Relaxed structures from a DFT study of interstitial O near the interface of SiO2 on Si(001) (model 2)

They can include metastable forms and reference structures, such as a clean host or a free molecule. Learned potentials proposed many of the starting structures, and made any amorphous part.

A periodic cell (H6O85Si167, charge +1, net moment 1 μB), relaxed in r2SCAN:
258
Lattice="12.1738 0 0 0 12.1738 0 0.0833 -0.0539 29.9199" pbc="T T T"
H 12.124 8.168 0.063
Si 9.066 6.943 0.21
Si 7.018 10.741 0.528
Si 4.1 5.236 0.662
O 7.848 7.926 0.665
Si 0.926 0.4 0.812
O 8.597 5.568 0.929
H 3.518 1.22 1.109
Si 10.059 2.997 1.086
O 3.843 6.784 1.061
Si 11.159 7.745 1.092
O 2.03 11.41 1.147
Si 4.903 1.749 1.209
Si 0.022 4.088 1.212
Si 10.899 11.634 1.255
Si 7.303 8.838 1.929
O 2.965 9.085 1.895
Si 6.136 0.042 2.204
Si 8.724 4.575 2.223
Si 1.125 2.324 2.295
Si 4.726 3.744 2.365
Si 3.526 7.636 2.413
Si 9.909 1.137 2.48
Si 12.045 6.054 2.462
Si 10.979 9.644 2.462
Si 2.498 10.553 2.455
Si 6.727 4.257 3.527
Si 5.578 7.987 3.505
Si 7.916 0.648 3.631
Si 9.015 9.176 3.62
Si 4.345 11.486 3.612
Si 2.948 2.99 3.676
Si 1.78 6.658 3.709
Si 10.261 5.439 3.817
Si 0.616 10.211 3.832
Si 11.636 1.801 3.871
Si 6.117 6.11 4.887
Si 3.667 1.149 4.975
Si 7.294 2.463 4.985
Si 2.384 4.82 5.049
Si 9.622 7.33 5.032
Si 4.923 9.699 5.009
Si 8.475 10.979 5.015
Si 0.033 12.093 5.13
Si 10.962 3.64 5.158
Si 1.21 8.414 5.165
Si 5.476 1.817 6.349
Si 4.278 5.467 6.306
Si 1.882 0.554 6.416
Si 9.094 3.022 6.42
Si 7.835 6.693 6.399
Si 11.477 7.867 6.423
Si 3.087 9.083 6.404
Si 6.687 10.351 6.404
Si 10.319 11.526 6.404
Si 0.605 4.259 6.484
Si 6.08 -0.002 7.743
Si 4.873 3.647 7.712
Si 3.667 7.256 7.743
Si 9.719 1.18 7.757
Si 1.239 2.387 7.769
Si 8.484 4.863 7.754
Si 12.132 6.076 7.814
Si 7.256 8.517 7.762
Si 10.915 9.7 7.769
Si 2.469 10.905 7.774
Si 7.906 0.576 9.115
Si 11.564 1.773 9.106
Si 3.058 3.028 9.11
Si 6.671 4.245 9.123
Si 10.292 5.459 9.143
Si 1.818 6.706 9.12
Si 5.442 7.909 9.136
Si 9.08 9.114 9.12
Si 0.601 10.303 9.094
Si 4.278 11.564 9.127
Si 10.915 3.595 10.45
Si 2.436 4.861 10.449
Si 3.659 1.198 10.494
Si 7.276 2.386 10.462
Si 6.086 6.092 10.477
Si 9.699 7.31 10.481
Si 1.219 8.521 10.509
Si 4.853 9.743 10.503
Si 8.508 10.932 10.497
Si 12.163 12.101 10.467
Si 1.826 0.51 11.815
Si 9.091 2.968 11.822
Si 0.577 4.243 11.755
Si 4.256 5.476 11.819
Si 11.516 7.951 11.829
Si 5.476 1.806 11.876
Si 7.886 6.73 11.859
Si 3.032 9.171 11.889
Si 6.678 10.363 11.854
Si 10.352 11.507 11.862
Si 1.169 2.366 13.038
Si 8.465 4.827 13.111
Si 12.09 6.07 13.083
Si 9.685 1.13 13.209
Si 4.892 3.668 13.193
Si 3.7 7.315 13.168
Si 7.342 8.595 13.237
Si 10.992 9.734 13.316
Si 6.022 12.133 13.262
Si 2.422 10.943 13.352
Si 1.739 6.773 14.338
Si 11.57 1.787 14.443
Si 2.989 2.928 14.36
Si 10.268 5.429 14.441
Si 7.849 0.524 14.607
Si 6.708 4.311 14.589
Si 5.521 7.949 14.554
Si 9.152 9.197 14.686
Si 4.261 11.525 14.749
Si 0.606 10.355 14.784
Si 2.339 4.846 15.458
Si 10.932 3.595 15.765
Si 9.518 7.165 15.837
Si 3.64 1.311 15.943
Si 7.375 2.454 15.859
Si 6.497 6.275 15.934
Si 12.144 0.159 16.029
O 3.831 5.227 16.043
Si 1.212 8.357 16.001
Si 4.871 9.606 16.115
Si 8.49 10.991 16.165
O 8.018 6.723 16.465
Si 0.563 4.464 16.939
Si 11.545 7.314 17.141
Si 5.537 2.013 17.207
Si 9.321 2.608 17.191
Si 4.498 6.155 17.249
Si 10.096 0.284 17.263
Si 1.795 0.937 17.35
Si 3.277 8.27 17.333
Si 6.758 9.951 17.549
O 12.149 5.862 17.594
O 5.323 3.328 18.143
O 5.963 0.822 18.216
H 2.175 11.983 18.237
Si 1.481 3.034 18.514
O 11.329 8.079 18.546
O 9.121 3.401 18.637
Si 4.337 4.426 18.812
O 3.026 8.577 18.932
O 2.896 3.7 19.006
Si 6.009 11.599 19.015
O 9.894 10.161 19.184
Si 7.267 8.374 19.367
Si 10.48 11.652 19.42
O 6.236 7.095 19.51
O 8.823 7.845 19.452
Si 10.235 8.641 19.572
O 4.529 11.335 19.628
O 0.514 2.957 19.808
O 12.055 11.673 19.857
Si 8.907 3.228 20.242
O 7.062 11.718 20.243
O 4.915 4.885 20.251
O 7.894 1.998 20.491
Si 2.951 8.341 20.539
H 7.02 9.194 20.575
O 9.64 0.074 20.672
Si 5.397 6.36 20.723
O 2.33 0.016 20.789
O 10.328 2.888 20.926
O 1.446 7.918 20.949
Si 8.109 0.487 21.026
O 8.261 4.518 20.987
O 4.076 7.26 21.018
O 10.972 8.659 20.998
Si 3.66 11.27 20.988
Si 11.907 2.754 21.202
Si 0.755 12.093 21.172
O 3.261 9.737 21.276
Si 12.203 7.904 21.737
O 0.17 1.304 21.76
O 11.729 6.363 21.81
O 6.372 6.054 21.984
O 4.564 11.763 22.223
O 0.122 3.839 22.313
Si 7.375 4.812 22.33
O 0.661 10.963 22.295
H 7.906 0.372 22.472
O 6.6 3.447 22.762
Si 12.033 5.283 22.96
O 0.128 8.619 23.196
O 8.295 5.227 23.599
Si 12.233 10.199 23.568
O 1.19 5.778 23.708
Si 4.608 0.032 23.772
O 4.981 1.597 23.765
O 10.722 10.742 23.789
Si 6.138 2.656 24.102
O 10.857 5.309 24.051
O 3.152 11.928 24.425
Si 9.466 4.787 24.634
O 5.719 11.406 24.615
O 9.589 3.173 24.741
O 7.362 1.854 24.812
O 8.215 10.651 24.763
O 6.337 8.883 24.945
O 0.976 10.494 24.876
O 3.264 5.205 25.019
O 5.63 6.355 24.96
Si 9.738 11.094 25.024
O 5.529 3.746 25.116
O 9.69 0.535 25.238
Si 1.679 5.39 25.184
Si 6.736 10.398 25.337
Si 8.859 1.913 25.439
Si 4.769 5.1 25.511
Si 2.4 10.98 25.49
O 1.001 3.963 25.596
Si 6.068 7.608 25.881
O 3.329 9.709 25.87
O 9.227 5.45 26.095
O 1.297 6.603 26.195
O 10.31 10.169 26.221
O 2.921 2.432 26.585
O 7.401 7.252 26.723
O 0.457 1.545 26.812
Si 1.385 2.899 26.764
O 4.876 7.915 26.93
O 2.159 11.743 26.892
O 8.77 2.226 27.022
O 6.677 10.544 26.971
O 4.744 5.173 27.129
H 3.635 2.674 27.184
Si 8.293 6.027 27.279
Si 3.74 8.997 27.274
O 12.027 8.492 27.492
Si 1.105 7.424 27.579
Si 11.134 9.862 27.564
Si 0.905 0.221 27.667
O 7.319 4.822 27.779
O 2.437 8.293 27.919
O 12.007 11.2 27.854
O 5.444 2.925 28.084
O 1.126 3.688 28.137
Si 5.784 4.517 28.161
O 5.507 0.298 28.257
O 4.417 10.059 28.311
Si 5.831 10.87 28.34
O 9.279 0.138 28.49
Si 8.876 1.709 28.531
O 9.167 6.594 28.527
O 0.93 6.279 28.734
O 10.009 9.771 28.759
Si 5.869 1.675 29.036
O 1.268 0.736 29.167
O 7.462 1.81 29.304
Si 1.311 4.782 29.287
O 9.885 2.628 29.399
O 5.496 5.124 29.625
Si 9.39 11.077 29.572
O 2.881 4.701 29.744

A periodic cell (H6O85Si167), relaxed in r2SCAN:
258
Lattice="12.1738 0 0 0 12.1738 0 0.0833 -0.0539 29.9199" pbc="T T T"
H 12.123 8.169 0.051
Si 9.068 6.944 0.201
Si 7.023 10.739 0.534
Si 4.111 5.239 0.662
O 7.849 7.926 0.655
Si 0.932 0.398 0.811
O 8.603 5.567 0.916
O 3.863 6.79 1.049
H 3.525 1.224 1.106
Si 10.062 2.998 1.082
Si 11.163 7.746 1.085
O 2.042 11.412 1.137
Si 4.91 1.753 1.211
Si 0.025 4.087 1.212
Si 10.906 11.633 1.25
Si 7.312 8.832 1.933
O 2.983 9.089 1.879
Si 6.142 0.045 2.205
Si 8.731 4.579 2.217
Si 1.131 2.324 2.291
Si 4.734 3.749 2.366
Si 3.538 7.639 2.407
Si 2.51 10.553 2.448
Si 9.917 1.14 2.473
Si 12.052 6.056 2.456
Si 10.99 9.645 2.457
Si 6.738 4.263 3.525
Si 5.585 7.988 3.499
Si 7.925 0.651 3.627
Si 9.028 9.176 3.612
Si 4.35 11.486 3.608
Si 2.954 2.993 3.674
Si 1.794 6.662 3.696
Si 10.268 5.443 3.809
Si 0.632 10.21 3.82
Si 11.643 1.8 3.866
Si 6.126 6.113 4.89
Si 3.673 1.151 4.97
Si 7.306 2.468 4.982
Si 2.387 4.825 5.045
Si 9.632 7.333 5.032
Si 4.935 9.702 5.008
Si 8.487 10.981 5.008
Si 10.967 3.642 5.149
Si 0.043 12.093 5.12
Si 1.218 8.415 5.159
Si 5.485 1.818 6.342
Si 4.287 5.464 6.302
Si 1.888 0.549 6.41
Si 9.108 3.022 6.419
Si 7.853 6.69 6.399
Si 11.495 7.866 6.417
Si 3.099 9.078 6.394
Si 6.702 10.345 6.397
Si 10.33 11.527 6.395
Si 0.612 4.254 6.477
Si 6.097 0 7.728
Si 4.878 3.644 7.712
Si 3.675 7.256 7.737
Si 9.736 1.181 7.755
Si 1.244 2.383 7.765
Si 8.495 4.859 7.761
Si 12.135 6.07 7.807
Si 7.276 8.517 7.764
Si 10.928 9.705 7.761
Si 2.477 10.904 7.763
Si 7.92 0.571 9.106
Si 11.579 1.765 9.116
Si 3.062 3.018 9.11
Si 6.683 4.234 9.123
Si 1.826 6.692 9.108
Si 5.459 7.9 9.125
Si 9.108 9.107 9.12
Si 0.609 10.303 9.09
Si 4.29 11.559 9.102
Si 10.314 5.445 9.151
Si 2.434 4.854 10.449
Si 3.664 1.181 10.484
Si 7.289 2.374 10.464
Si 10.939 3.588 10.468
Si 6.09 6.082 10.475
Si 9.719 7.301 10.486
Si 1.214 8.51 10.488
Si 4.867 9.748 10.471
Si 8.534 10.937 10.488
Si 12.182 12.097 10.483
Si 1.848 0.503 11.836
Si 9.11 2.954 11.822
Si 0.603 4.231 11.792
Si 4.263 5.455 11.812
Si 7.903 6.716 11.848
Si 11.538 7.922 11.849
Si 3.038 9.162 11.833
Si 6.696 10.354 11.821
Si 5.484 1.767 11.862
Si 10.366 11.504 11.879
Si 1.234 2.371 13.087
Si 8.483 4.816 13.103
Si 12.11 6.055 13.135
Si 3.692 7.325 13.113
Si 9.724 1.146 13.23
Si 4.9 3.634 13.177
Si 7.341 8.592 13.204
Si 10.979 9.713 13.322
Si 2.424 10.896 13.334
Si 6.048 12.1 13.254
Si 1.787 6.805 14.34
Si 3.128 2.744 14.416
Si 11.609 1.827 14.482
Si 6.727 4.245 14.548
Si 10.252 5.432 14.473
Si 5.517 7.922 14.494
Si 7.875 0.51 14.6
Si 9.118 9.173 14.685
Si 4.301 11.369 14.711
Si 0.588 10.353 14.778
O 2.673 3.757 15.623
Si 10.994 3.656 15.818
Si 6.337 6.194 15.82
Si 3.717 1.083 15.93
Si 7.406 2.426 15.865
Si 9.372 7.133 15.851
Si 12.153 0.159 16.031
Si 2.404 5.336 15.969
Si 1.144 8.355 15.986
Si 4.885 9.521 16.104
Si 8.493 10.982 16.161
O 7.849 6.663 16.428
Si 0.472 4.699 17.138
Si 4.264 6.158 17.134
Si 11.396 7.384 17.146
Si 5.545 1.952 17.17
Si 9.362 2.608 17.197
Si 10.11 0.264 17.272
Si 1.804 0.96 17.321
Si 3.209 8.29 17.333
Si 6.749 9.967 17.551
O 11.832 5.958 17.849
O 5.203 3.328 17.969
O 5.994 0.88 18.302
H 2.102 12.056 18.299
O 11.263 8.429 18.377
Si 1.436 3.065 18.498
O 9.133 3.38 18.655
Si 4.253 4.42 18.691
O 2.976 8.656 18.921
Si 6.022 11.621 19.038
O 2.85 3.684 19.056
Si 7.296 8.383 19.341
O 8.853 7.837 19.377
O 9.726 10.242 19.389
O 6.287 7.102 19.492
Si 10.204 8.722 19.546
Si 10.441 11.694 19.465
O 4.537 11.346 19.642
O 0.463 2.856 19.783
O 12.019 11.646 19.89
O 4.936 4.891 20.084
Si 8.898 3.245 20.257
O 7.078 11.728 20.269
O 7.852 2.044 20.525
Si 2.952 8.348 20.515
Si 5.396 6.342 20.634
H 7.088 9.191 20.565
O 9.648 0.218 20.696
O 2.313 -0.005 20.799
O 4.072 7.242 20.931
O 1.46 7.902 20.947
O 10.998 8.608 20.932
Si 8.094 0.535 21.049
O 10.31 2.934 20.979
O 8.244 4.543 20.982
Si 3.656 11.264 20.992
Si 11.892 2.729 21.204
Si 0.738 12.077 21.186
O 3.278 9.723 21.285
Si 12.207 7.875 21.71
O 0.144 1.282 21.785
O 11.741 6.334 21.784
O 6.298 6.007 21.947
O 4.554 11.763 22.23
O 0.172 3.821 22.289
Si 7.338 4.807 22.315
O 0.663 10.946 22.311
H 7.891 0.401 22.494
O 6.591 3.429 22.762
Si 12.033 5.256 22.938
O 0.097 8.595 23.172
O 8.25 5.239 23.59
Si 12.22 10.169 23.567
O 1.164 5.775 23.715
Si 4.59 0.026 23.778
O 4.953 1.594 23.778
O 10.711 10.723 23.789
O 10.827 5.271 23.997
Si 6.118 2.648 24.104
O 3.132 11.908 24.421
Si 9.434 4.783 24.606
O 5.704 11.407 24.624
O 9.544 3.167 24.715
O 7.332 1.84 24.828
O 8.201 10.642 24.762
O 6.316 8.884 24.946
O 0.966 10.448 24.878
O 3.245 5.202 25.019
O 5.606 6.359 24.958
Si 9.725 11.085 25.02
O 5.514 3.751 25.108
O 9.672 0.529 25.222
Si 1.66 5.391 25.189
Si 6.722 10.396 25.342
Si 8.838 1.905 25.433
Si 4.752 5.1 25.509
Si 2.386 10.957 25.488
O 0.982 3.965 25.604
Si 6.056 7.606 25.881
O 3.327 9.697 25.874
O 9.223 5.451 26.07
O 1.286 6.611 26.193
O 10.298 10.167 26.221
O 2.92 2.434 26.56
O 7.398 7.248 26.706
O 0.457 1.543 26.809
Si 1.385 2.897 26.763
O 4.875 7.91 26.943
O 2.144 11.73 26.884
O 8.776 2.222 27.015
O 6.671 10.538 26.974
O 4.733 5.167 27.126
H 3.634 2.654 27.169
Si 8.291 6.023 27.263
Si 3.738 8.994 27.284
O 12.021 8.494 27.49
Si 1.097 7.424 27.583
Si 11.124 9.862 27.565
Si 0.9 0.217 27.666
O 7.312 4.817 27.752
O 11.995 11.202 27.846
O 2.43 8.291 27.923
O 5.44 2.918 28.074
O 1.147 3.681 28.14
Si 5.78 4.51 28.152
O 5.508 0.295 28.258
O 4.414 10.059 28.316
Si 5.832 10.867 28.351
O 9.275 0.138 28.486
Si 8.879 1.709 28.527
O 9.161 6.589 28.513
O 0.927 6.27 28.728
O 10.001 9.771 28.757
Si 5.868 1.674 29.036
O 1.271 0.731 29.161
O 7.462 1.819 29.293
Si 1.316 4.778 29.292
O 9.887 2.631 29.391
O 5.503 5.118 29.615
Si 9.389 11.081 29.576
O 2.889 4.71 29.743

A periodic cell (H6O85Si167, charge -2), relaxed in r2SCAN:
258
Lattice="12.1738 0 0 0 12.1738 0 0.0833 -0.0539 29.9199" pbc="T T T"
H 12.105 8.176 0.044
Si 9.064 6.944 0.205
Si 7.028 10.743 0.546
Si 4.101 5.236 0.666
O 7.843 7.923 0.656
Si 0.929 0.409 0.822
O 8.603 5.56 0.906
O 3.847 6.788 1.046
H 3.521 1.227 1.092
Si 10.061 3.005 1.096
Si 11.158 7.75 1.089
O 2.037 11.414 1.126
Si 4.905 1.754 1.216
Si 0.024 4.092 1.222
Si 10.905 11.641 1.259
Si 7.31 8.831 1.942
O 2.981 9.093 1.865
Si 6.139 0.048 2.214
Si 8.729 4.588 2.226
Si 1.132 2.329 2.302
Si 4.731 3.75 2.37
Si 3.532 7.643 2.408
Si 2.506 10.555 2.443
Si 9.915 1.146 2.482
Si 12.053 6.064 2.461
Si 10.985 9.649 2.461
Si 6.737 4.269 3.53
Si 5.577 7.992 3.502
Si 7.923 0.658 3.636
Si 9.023 9.183 3.619
Si 4.34 11.489 3.611
Si 2.954 2.996 3.687
Si 1.793 6.67 3.704
Si 10.267 5.455 3.814
Si 0.632 10.211 3.82
Si 11.644 1.804 3.877
Si 6.121 6.118 4.896
Si 3.671 1.153 4.982
Si 7.302 2.474 4.989
Si 9.629 7.343 5.041
Si 4.926 9.707 5.013
Si 8.485 10.989 5.017
Si 2.385 4.832 5.054
Si 0.047 12.092 5.125
Si 10.968 3.651 5.153
Si 1.214 8.422 5.168
Si 4.284 5.471 6.315
Si 1.888 0.542 6.423
Si 5.482 1.822 6.353
Si 9.111 3.026 6.421
Si 7.848 6.696 6.404
Si 11.49 7.878 6.43
Si 3.094 9.083 6.406
Si 6.693 10.357 6.398
Si 10.335 11.527 6.403
Si 0.61 4.261 6.489
Si 6.083 0.001 7.744
Si 4.871 3.648 7.724
Si 9.742 1.185 7.757
Si 1.24 2.38 7.768
Si 8.497 4.861 7.761
Si 12.133 6.084 7.818
Si 3.671 7.263 7.753
Si 7.262 8.529 7.76
Si 10.935 9.715 7.785
Si 2.478 10.902 7.789
Si 7.923 0.575 9.098
Si 11.579 1.771 9.13
Si 3.05 3.013 9.118
Si 6.687 4.241 9.123
Si 1.817 6.714 9.126
Si 5.457 7.921 9.134
Si 9.091 9.113 9.114
Si 0.618 10.298 9.132
Si 4.293 11.54 9.138
Si 10.31 5.454 9.158
Si 2.424 4.859 10.435
Si 3.663 1.177 10.496
Si 7.283 2.37 10.454
Si 10.94 3.599 10.482
Si 6.089 6.095 10.46
Si 9.702 7.315 10.485
Si 1.256 8.526 10.549
Si 4.832 9.725 10.528
Si 8.52 10.939 10.484
Si 12.193 12.114 10.511
Si 9.097 2.958 11.816
Si 0.598 4.259 11.809
Si 4.26 5.46 11.763
Si 11.524 7.941 11.835
Si 6.694 10.353 11.833
Si 1.855 0.53 11.882
Si 5.489 1.766 11.859
Si 7.893 6.721 11.86
Si 10.354 11.493 11.873
Si 3.089 9.019 11.971
Si 1.243 2.419 13.127
Si 4.89 3.631 13.139
Si 8.45 4.807 13.11
Si 12.036 6.082 13.134
Si 9.691 1.128 13.207
Si 7.392 8.62 13.224
Si 10.996 9.719 13.328
Si 2.441 10.883 13.335
Si 6.028 12.105 13.256
Si 3.727 7.078 13.4
Si 11.575 1.813 14.425
Si 1.593 6.865 14.429
Si 3.066 3.022 14.476
Si 6.679 4.289 14.54
Si 10.222 5.405 14.467
O 4.097 5.789 14.549
Si 5.576 8.028 14.523
Si 7.847 0.523 14.603
Si 9.167 9.156 14.714
Si 4.254 11.503 14.746
Si 0.599 10.373 14.778
Si 2.757 5.126 15.508
Si 10.999 3.608 15.776
Si 3.663 1.289 15.94
Si 7.38 2.464 15.852
Si 6.334 6.246 15.863
Si 9.402 7.095 15.889
Si 12.149 0.178 15.986
Si 1.077 8.432 16.084
Si 4.849 9.591 16.117
Si 8.497 10.984 16.149
O 7.892 6.643 16.485
Si 0.756 4.485 16.776
Si 4.206 6.052 17.146
Si 10.102 0.308 17.211
Si 5.545 2.005 17.204
Si 9.351 2.622 17.157
Si 11.461 7.235 17.197
Si 1.798 0.916 17.325
Si 3.2 8.24 17.311
O 0.062 5.832 17.475
Si 6.737 9.967 17.537
O 5.28 3.329 18.118
H 2.148 11.944 18.206
O 6.006 0.868 18.275
Si 1.447 3.027 18.437
O 9.145 3.367 18.645
O 11.156 7.695 18.732
Si 4.238 4.399 18.757
O 3.008 8.603 18.926
O 10.18 10.107 18.972
Si 6.027 11.611 19.004
O 2.855 3.601 19.079
Si 10.569 11.641 19.32
Si 7.146 8.45 19.41
O 6.265 7.065 19.51
Si 10.23 8.64 19.619
O 4.546 11.352 19.634
O 0.421 2.958 19.715
O 8.718 8.079 19.707
O 12.12 11.743 19.844
Si 8.917 3.187 20.233
O 4.867 4.874 20.188
O 7.065 11.677 20.262
O 7.944 1.931 20.507
Si 2.958 8.348 20.517
H 6.67 9.231 20.579
O 9.667 12.104 20.599
Si 5.372 6.33 20.663
O 2.375 0.047 20.834
Si 8.169 0.408 20.997
O 10.315 2.872 20.984
O 8.24 4.473 20.968
O 4.075 7.261 21.001
O 1.455 7.932 20.967
O 11.003 8.786 21.033
Si 3.686 11.269 20.986
Si 11.914 2.788 21.148
Si 0.791 -0.021 21.168
O 3.262 9.741 21.274
Si 12.21 7.971 21.74
O 0.228 1.371 21.761
O 11.682 6.448 21.832
O 6.319 5.997 21.957
O 0.147 3.915 22.223
O 4.595 11.725 22.242
Si 7.346 4.782 22.291
O 0.658 11.035 22.31
H 8.022 0.289 22.453
O 6.597 3.407 22.75
Si 12.013 5.321 22.923
O 0.164 8.67 23.211
O 8.261 5.212 23.572
Si 12.237 10.249 23.565
O 1.155 5.806 23.71
Si 4.612 0.019 23.776
O 4.966 1.587 23.773
O 10.716 10.766 23.792
O 10.832 5.286 24.014
Si 6.124 2.647 24.095
O 3.155 11.929 24.43
Si 9.436 4.784 24.602
O 9.561 3.171 24.733
O 5.716 11.415 24.653
O 7.337 1.852 24.837
O 8.211 10.641 24.773
O 0.959 10.545 24.893
O 3.241 5.215 25.005
O 5.605 6.362 24.956
O 6.32 8.889 24.95
Si 9.731 11.099 25.027
O 5.508 3.754 25.09
O 9.669 0.538 25.25
Si 1.655 5.406 25.175
Si 8.839 1.917 25.447
Si 6.733 10.397 25.355
Si 4.747 5.101 25.497
Si 2.394 10.999 25.5
O 0.98 3.977 25.59
Si 6.048 7.609 25.879
O 3.307 9.716 25.881
O 9.204 5.459 26.063
O 1.291 6.615 26.198
O 10.309 10.173 26.22
O 2.921 2.476 26.556
O 7.383 7.251 26.717
O 0.462 1.557 26.806
Si 1.38 2.918 26.758
O 4.858 7.917 26.929
O 2.173 11.769 26.903
O 8.772 2.239 27.027
O 6.685 10.528 26.988
O 4.727 5.164 27.114
H 3.626 2.652 27.189
Si 8.28 6.026 27.266
Si 3.732 9.008 27.284
O 12.025 8.502 27.488
Si 1.098 7.429 27.588
Si 11.133 9.874 27.566
Si 0.909 0.237 27.673
O 7.302 4.818 27.75
O 12.014 11.211 27.837
O 2.429 8.301 27.928
O 5.435 2.917 28.074
O 1.125 3.703 28.131
Si 5.769 4.51 28.15
O 5.521 0.296 28.255
O 4.42 10.065 28.313
Si 5.844 10.867 28.364
O 9.276 0.15 28.49
Si 8.878 1.721 28.539
O 9.154 6.592 28.511
O 0.927 6.28 28.733
O 10.009 9.788 28.754
Si 5.865 1.675 29.044
O 1.261 0.754 29.168
O 7.459 1.83 29.298
Si 1.308 4.783 29.3
O 9.886 2.643 29.398
O 5.489 5.124 29.608
Si 9.392 11.092 29.585
O 2.886 4.705 29.731
